{"formula": "Fe4Si3Ge5", "sg": "C2", "xc": "WC", "remark": "doubtful: it includes the strain energy of another functional's geometry", "energy of mixing from FeGe2 and FeSi2 in the P42/mnm structure [meV/atom]": 14.41}